NbZr2B6 (R-3m), on the lattice of NbW2B6 by DFT-r2SCAN => theoretical Eg 0.00 eV